Compound & Space group & Theory & Result \\
\hline
CsAu2Zn2 & I4/mmm & r2SCAN+rVV10 & current spin polarization (I$_{maj}$ − I$_{min}$)/(I$_{maj}$ + I$_{min}$) 0.0 %; square root of the Fermi-surface average of v_F² 8.88 10⁵ m/s; lowest plasma frequency ω$_{p}$ along any direction 4.26 eV; ρλ 19.3 10⁻¹⁶ Ω m²; resistivity × electron MFP, best axis 17.6 10⁻¹⁶ Ω m²; resistivity times electron mean free path along the axis where the product is largest 24.0 10⁻¹⁶ Ω m² \\
calcium cadmium aluminum oxide (Ca$_{3}$CdAl$_{6}$O$_{12}$) & R3m & r²SCAN & mass density 2.79 g/cm^3; cohesive energy (E$_{coh}$) 5.90 eV/atom \\
cesium rubidium cobalt hydride (CsRbCoH$_{5}$) & P2$_{1}$/m & HSE & computed band gap E$_{g}$ 3.22 eV \\
Li$_{2}$MoO$_{4}$·H$_{2}$O & P2$_{1}$ & GGA-PBEsol & maximum longitudinal piezoelectric constant e$_{33}$ 0.62 C/m²; d$_{33}$,max 20.5 pC/N; highest longitudinal piezoelectric g constant 310.3 mV m/N; largest shear component of the piezoelectric tensor d$_{ij}$ 24.4 pC/N; largest squared coupling factor of the longitudinal thickness mode 17.6 %; minimum principal piezoelectric strain coefficient for a field along the polar axis -9.9 pC/N \\
calcium gallium phosphide (Ca$_{3}$Ga$_{2}$P$_{4}$) & C2/c & r²SCAN & average volume per atom 22.3 Å³/atom \\
scandium indium bromide (ScInBr$_{6}$) & R3 & r²SCAN & electronic part of the relative permittivity at the r²SCAN level 3.90 \\
Na2LiAlF6 & P21/c & r²SCAN & ε$_{∞}$ 1.90; lowest optical phonon frequency 95 cm^-1; ω$_{max}$(Γ) with LO–TO splitting 699 cm^-1; 1/ε$_{∞}$ − 1/ε_0 0.381 \\
rubidium calcium rhodium hydride (RbCaRhH$_{6}$) & R3m & HSE & computed band gap E$_{g}$ 4.47 eV \\
Li$_{5}$NdB$_{16}$O$_{28}$ & P1 & r2SCAN, Reuss's bound at 300 K & r2SCAN Reuss-averaged bulk modulus at 300 K 45.5 GPa \\
Rb-K-Zn-Sn compound Rb$_{2}$K$_{5}$ZnSn & P$\bar{6}$m2 & r²SCAN & r2SCAN electron-phonon resistivity at 300 K in the lowest-resistivity direction 5.51 micro-ohm cm; maximum-to-minimum directional resistivity ratio from the r²SCAN functional 44.54; r2SCAN electron-phonon resistivity at 77 K in the Ziman approximation 1.81 micro-ohm cm; temperature coefficient of the phonon-limited resistivity at 300 K in r2SCAN 0.341 % per K; Drude mean free time of electrons at 300 K from the r2SCAN functional 64.6 fs; ħω_p (r²SCAN) 3.05 eV \\
Na$_{4}$Zr$_{2}$Ge$_{3}$O$_{12}$ & R$\bar{3}$c & r²SCAN & ΔH$_{f}$ -2.44 eV/atom \\
lithium lead neodymium sulfide (LiPb$_{2}$NdS$_{4}$) & Cmmm & r2SCAN+rVV10 & ΔH$_{f}$ -1.33 eV/atom \\
sodium lutetium tungsten oxide (Na$_{5}$LuW$_{4}$O$_{16}$) & I4$_{1}$/a & r²SCAN & ΔH$_{f}$ -2.52 eV/atom \\
LiLaMg2 & Cmcm & r²SCAN & mass density 3.12 g/cm^3; cohesive energy (E$_{coh}$) 2.22 eV/atom; DOS at the Fermi level 0.701 per eV per atom \\
dysprosium copper arsenide (Dy$_{2}$CuAs$_{2}$) & P6$_{3}$/mmc & r²SCAN & average volume per atom 20.8 Å³/atom \\
lithium rhenium oxide (LiReO$_{4}$) & I4$_{1}$/a & r2SCAN, of the electrons alone & index of refraction (n) 1.771; birefringence 0.071 \\